Calculated properties

Be₄CdZn₃Te₈ (space group P3m1), Bi(Zn) (site 2 of 3), 16.7% Bi doping
functional: r²SCAN+D3(BJ)-ATM
remark: doubtful
total magnetization of the cell: 0.265 μ_B
max. atomic spin moment m_s: 0.063 μ_B

huntite-type EuAl₃B₄O₁₂, N(O) (site 2 of 3), 1 out of 24
functional: HSE06
total magnetization of the cell: 11 μ_B
max. atomic spin moment m_s: 5.963 μ_B

InGa₅AlSb₇ (space group Cm), V(Ga)⁰ (site 5 of 5), simulation box of 42 atoms
functional: LDA
remark: doubtful: the moment doesn't fit the electron count, so bands are partly filled on this k-mesh
total magnetization of the cell: 0.573 μ_B
max. atomic spin moment m_s: 0.109 μ_B

chalcopyrite CdSiAs2 (space group I-42d), V substituting for Cd, 1 in 8
functional: PBEsol
total magnetization of the cell: 3 μ_B
max. atomic spin moment m_s: 2.210 μ_B

Ga₇AlTe₂Se₆ (space group P3m1), Cl(Se) (site 5 of 6), 1 out of 18
functional: LDA
remark: doubtful
total magnetization of the cell: 0.001 μ_B
max. atomic spin moment m_s: 0.000 μ_B

Co₂PdNi (space group P-6m2), Cᵢ⁰, simulation box of 36 atoms
functional: PBEsol
remark: doubtful
total magnetization of the cell: 37.76 μ_B

MgZnSeTe (space group R3m), V(Zn)⁰, simulation box of 28 atoms
functional: r2SCAN
remark: doubtful
total magnetization of the cell: 0.245 μ_B
max. atomic spin moment m_s: 0.050 μ_B

HfSnO₄ (space group I-4m2), Sc(Hf), 1 out of 5
functional: r2SCAN
total magnetization of the cell: 1 μ_B
max. atomic spin moment m_s: 0.114 μ_B